Computed values

near-interface In_Si in an a-SiO2/a-InGaZnO4 stack, 0.3 Å into the amorphous SiO2 from interface 2, at a site bonded to 4 O by TASK (remark: one site in one model; one charge is only metastable; the same calculation in HSE06 missed its lab check) -> transition level above valence band of amorphous InGaZnO4 (0/-1) -0.13 eV
V_O with added H near the a-HfO2/a-InGaZnO4 interface, 1.1 Å into the amorphous HfO2 from interface 1 by DFT-HSE06 (remark: one site in one model; one charge is only metastable; the passivant doesn't stay bonded at the defect; includes a wider rearrangement of the stack; its depth differs with its charge; this method missed its lab check) -> transition level above valence band of amorphous InGaZnO4 (+3/+2) 6.00 eV
Sn on Ga's site with added F near the interface of amorphous Al2O3 on amorphous InGaZnO4, 0.6 Å into the amorphous InGaZnO4 from interface 1 by DFT-HSE06 (remark: one site in one model; the glass itself may hold the carrier; the passivant doesn't stay bonded at the defect; includes a wider rearrangement of the stack; involves a charge at which the stack's own anions bond to each other; its depth differs with its charge; this method missed its lab check) -> transition level above valence band of amorphous InGaZnO4 (+2/0) 0.28 eV